Calculated properties

Calculations on BaSrHf2O6 (P4/mmm) (pressurized to 3 GPa) with PET-OMat-S (machine-learned potential) (remark: without LO-TO splitting) yield a highest phonon wavenumber at q = 0 (without LO–TO splitting) of 776 cm⁻¹.